DFT results

At the Meep, on r²SCAN+rVV10 with the gap of HSE06 level, Zn2TiO4 (space group P4_322) shows an efficiency of a flat lens's zone at 532 nm of 36.5 %.

At the Meep, on r²SCAN with the gap of HSE06 level, orthorhombic CaTiO3 shows an efficiency of a flat lens's zone at 532 nm of 47.5 %.

At the Meep, on r²SCAN with the gap of HSE06 level, MgBe2Se3 (space group Cc) shows an efficiency of a flat lens's zone at 532 nm of 49.3 %.

According to Meep, on r²SCAN with the gap of HSE06, Mg3TeO6 (space group R-3) has an efficiency of a flat lens's zone at 532 nm of 14.8 %.

According to Meep, on r²SCAN+rVV10 with the gap of HSE06, Ag2GeTeS2 (space group Cc) has an efficiency of a flat lens's zone at 532 nm of 12.3 %.

According to Meep, on r²SCAN+rVV10, chalcopyrite BeSiAs2 (space group I-42d) (gap: own, wavelength: 532, pitch: 239, height: 266) has an efficiency of a flat lens's zone at 532 nm of 78.1 %.

According to Meep, on r²SCAN with the gap of HSE06, Tl2PbZrSe4 (space group C2/c) has an efficiency of a flat lens's zone at 532 nm of 29.2 %.

At the Meep, on r²SCAN with the gap of HSE06 level, BaBi2O4 (space group C2/m) shows an efficiency of a flat lens's zone at 532 nm of 27.3 %.

At the Meep, on r²SCAN with the gap of HSE06 level, Mg3Nb6O11 (space group P-3m1) shows an efficiency of a flat lens's zone at 532 nm of 51.1 %.

According to Meep, on r²SCAN with the gap of HSE06, MgAl2O4 spinel has an efficiency of a flat lens's zone at 532 nm of 12.1 %.

According to Meep, on r²SCAN with the gap of HSE06, Ra4Zr3TiO12 (space group P4/mmm) has an efficiency of a flat lens's zone at 532 nm of 37.1 %.

At the Meep, on r²SCAN+rVV10 with the gap of HSE06 level, LiBS3 (space group Pnma) shows an efficiency of a flat lens's zone at 532 nm of 53.5 %.

According to Meep, on r²SCAN with the gap of HSE06, chalcopyrite CuGaTe2 (space group I-42d) has an efficiency of a flat lens's zone at 532 nm of 10.1 %.

At the Meep, on r²SCAN with the gap of HSE06 level, Ta2As4O11 (space group P-1) shows an efficiency of a flat lens's zone at 532 nm of 31.5 %.

At the Meep, on r²SCAN+rVV10 with the gap of HSE06 level, Cs2TeO4 (space group Pnma) shows an efficiency of a flat lens's zone at 532 nm of 13.6 %.

According to Meep, on r²SCAN with the gap of HSE06, corundum-type Mg4Ta2O9 has an efficiency of a flat lens's zone at 532 nm of 21.7 %.